When P-6m2 WC(10-10) on a Pm-3m TlBr(110) substrate is calculated with r²SCAN+rVV10, the shortest interfacial contact distance is 3.26 Å and the potential step due to the interface dipole is 0.08 eV.
We ran r²SCAN+rVV10 on P63/mmc Ti2AlC(0001) on I-42m NiSi3P4(102) and found that its shortest interfacial contact distance is 2.48 Å and its potential step due to the interface dipole is -0.19 eV.
When Im-3m Nb(110) on a Pm-3m KMnF3(110) substrate is calculated with r²SCAN+rVV10, the shortest interfacial contact distance is 2.18 Å and the potential step due to the interface dipole is 1.51 eV.
We ran r²SCAN+rVV10 on Pnma NiSi(111) on a P-4m2 CdZnTe2(100) [zincblende (110)] substrate and found that its shortest interfacial contact distance is 2.44 Å and its potential step due to the interface dipole is 0.09 eV.
We ran r²SCAN+rVV10 on P4_2/mnm RuO2(110) on a Pa-3 RuTe2(100) substrate and found that its shortest interfacial contact distance is 2.09 Å and its potential step due to the interface dipole is 0.85 eV.
We ran r²SCAN+rVV10 on Pm-3m TbMg(100) on a F-43m ZnSe(100) substrate and found that its shortest interfacial contact distance is 2.62 Å and its potential step due to the interface dipole is -2.74 eV.
When Cmcm NiB(010) on a 4H SiC(10-10) substrate is calculated with r²SCAN+rVV10, the shortest interfacial contact distance is 1.68 Å and the potential step due to the interface dipole is 0.29 eV.
We ran r²SCAN+rVV10 on Pbcn FeAl3Si2(001) on a Fm-3m BaO(100) substrate and found that its shortest interfacial contact distance is 1.75 Å and its potential step due to the interface dipole is 2.61 eV.